Calculated properties

| crystal | space group | system | theory | result | experiment |
|---|---|---|---|---|---|
| TlHfSe2 | P-3m1 | start: PBEsol | G₀W₀@PBEsol | quasiparticle weight Z at the Fermi level by G0W0 from PBEsol 0.708; narrowing of the bands at the Fermi level by G0W0 from PBEsol -3 %; occupied bandwidth by G0W0 from PBEsol 8.71 eV | - |
| BiAl2S4 | P4/nnc | - | hybrid DFT (HSE06) | complexity factor of the holes in HSE06 2.2; hole mass in HSE06, in the lightest direction 0.88 mₑ; hole mass in HSE06, in the heaviest direction 2.05 mₑ; least vertical distance from the holes' band to the next, near its edge, in HSE06 0.00 eV; assured complexity factor of the holes in HSE06 2.2; assured density-of-states mass of the holes in HSE06 2.29 mₑ | - |
| CaTiGeO5 | C2/c | - | Boltzmann equation in r2SCAN | share of the lattice thermal conductivity that is tunnelling between modes at 300 K by the Boltzmann equation in r2SCAN 35.53 %; ratio of the best direction's lattice thermal conductivity to the worst's at 300 K by the Boltzmann equation in r2SCAN 1.37; lattice thermal conductivity in its worst direction at 300 K by the Boltzmann equation in r2SCAN 2.19 W/(m K); mean width of the phonons, as a share of their frequency, at 300 K by the Boltzmann equation in r2SCAN 6.13 %; mean lattice thermal conductivity at 300 K by the Boltzmann equation in r2SCAN 2.66 W/(m K) | - |
| GaNb3O9 | Pmc2_1 | - | DFT (r2SCAN) | volume 12 Å³ per atom | - |
| Ho4CdS7 | Cm | - | DFT (r2SCAN) | density 6.20 g/cm³; energy above competing phases 46 meV/atom | Ho4CdS7 (monoclinic, C2/m): density = 6.41 g/cm³ (pycnometric) |
| brownmillerite Ca2FeAlO5 | - | - | r2SCAN+U | formation energy -2.9 eV per atom | formation enthalpy = -5080 kJ/mol for Ca4Al2Fe2O10, or -2.925 eV/atom (298 K) |
| Mg2SnSiP4 | I-4 | - | DFT (r2SCAN) | density 2.90 g/cm³; energy above competing phases 4 meV/atom; cohesive energy 3.58 eV/atom | - |
| Cu2InAlSe4 | I-4 | - | r2SCAN+rVV10 | formation energy -0.6 eV per atom | - |